Calculated properties

compound & space group & system & theory & remark & result & observed \\
\hline
SrLa2RuO6 & R-3 & N substituting for O, 1 in 24 & N12-SX & doubtful: the run may have ended in a false, metastable or unconverged electronic or spin state & calculated largest gap near EF 1.551 eV; calculated energy of the lowest unoccupied state relative to the highest occupied state 1.551 eV; net μ_spin per cell 7 μB; highest spin moment of any atom 1.587 μB & - \\
Ba4Ca2SnGeTe8 & C2/m & - & mBEEF & doubtful & reciprocal of the direction-averaged inverse hole effective mass 0.825 m₀ & - \\
Ca2Cu3 & P-3m1 & - & PET-MAD-S 1.6 (machine-learned potential) & without LO-TO splitting & highest Γ-point phonon frequency 239 cm⁻¹ & - \\
Zr-Ti-Zn-Al compound ZrTiZn4Al10 & P-1, No. 2 & - & BEEF-vdW & - & density of states N(E) averaged over approximately EF ± 0.4 eV 0.337 states/eV per atom & - \\
Ni-Al compound Ni2Al5 & - & slab model of the (001) surface, slab thickness of about 10 Å & BEEF-vdW & - & workfunction 4.62 eV & - \\
Zr4N4AtI3 & Fmm2, No. 42 & - & r2SCAN+D3(BJ) & - & electron band mass 0.44 m₀ & - \\
YWN2 (yttrium tungsten nitride) & Pnma, No. 62 & (001) face, 10.4 Å thick film & HISS & - & calculated energy gap 0.00 eV & - \\
BaCo2N2 (barium cobalt nitride) & I4/mcm, No. 140 & (101) face, 5.0 Å thick film & vdW-DF2 & doubtful & density of states N(E) averaged over approximately EF ± 0.2 eV 0.723 states/eV per atom & - \\
Au-Cu-In-Sn compound Au2CuIn2Sn & P-4m2, No. 115 & indium-site aluminum (4-fold site), on 1 of 8 sublattice sites & HSE & - & density of states N(E) averaged over approximately EF ± 0.4 eV 0.311 states/eV per atom & - \\
Si3C2 & Imm2 & - & GGA-PBEsol & - & density of states N(E) averaged over approximately EF ± 0.4 eV 0.095 states/eV per atom & - \\
Cs2LiRhCl6 & P-3m1 & Br substituting for Cl, 1 in 18 & HSE & - & cell parameter a 7.332 Å; cell length c 6.157 Å; mean distance between the dopant and its 2 nearest neighbours 2.603 Å; atomic volume change ΔΩ/Ω0 1.009 % & - \\
(110) B2 KF surface & - & 11.2 Å thick film & WC & - & valence band maximum below the vacuum level 5.21 eV & KF (Fm-3m): ionisation energy 10.44 eV (photoelectric threshold) \\
cubic PdSe2 & - & palladium-site lithium, on 1 of 8 sublattice sites & r²SCAN & - & cell parameter a 6.250 Å; mean distance between the dopant and its 6 nearest neighbours 2.707 Å; atomic volume change ΔΩ/Ω0 0.612 % & - \\
Ti-In compound Ti4In & Immm, No. 71 & (010) face, 7.8 Å thick film & DFT-LDA & - & workfunction 3.37 eV & - \\
Au4Si (gold silicide) & C222_1, No. 20 & silicon-site germanium, on 1 of 6 sublattice sites & GGA-PBEsol & - & density of states N(E) averaged over approximately EF ± 0.4 eV 0.167 states/eV per atom & - \\
AuSn3Sb (gold tin antimonide) & P2_1/c, No. 14 & - & GGA-PBEsol & - & density of states N(E) averaged over approximately EF ± 0.4 eV 0.441 states/eV per atom & - \\